Simulation summary

Compound & System & Functional & Remark & Stable charge across the gap of 4H-SiC [e] \\
\hline
regular O atom (as a self-trapping site) near the interface of SiO2 on the polar faces of 4H-SiC & 0.9 Å from interface 1 on the amorphous SiO$_2$ side, Si-face (0001) 4H-SiC/SiO$_2$ interface, bonded to 2 Si atoms & DFT-HSE06 & one site in one model; shallow levels aren't counted & 0.00 \\